Computed values

Ir$_2$RuV (P4/mmm) was studied in r2SCAN meta-GGA, where its calculated band-gap energy (incl. SOC) equals 0.00 eV.
Within r2SCAN meta-GGA, Pt$_5$Zn$_6$ (Immm) is found to have a calculated band-gap energy (incl. SOC) of 0.00 eV.